{"formula": "GaIn2AsSb2", "sg": "#119", "case": "(100)-oriented surface, 8.8 Å slab", "xc": "HSE06", "EA [eV]": 3.7}
{"formula": "La4Sn3", "sg": "I-43d", "case": "Ca substituting for La, 6.25% Ca", "xc": "HISS", "remark": "doubtful", "electronic density of states near the Fermi level (within about 0.4 eV) [states/eV per atom]": 0.347}
{"formula": "Ca7Ba2", "sg": "#162", "case": "(10-10)-oriented surface, 11.9 Å slab", "xc": "PBEsol", "WF [eV]": 2.6}
{"formula": "NbHf4TiC6", "sg": "#156", "case": "tungsten substituting for hafnium (W_Hf) (site 1 of 4), 1/16 substitution", "xc": "MACE-MPA-0 (machine-learned potential)", "substitution energy [eV]": 1.8}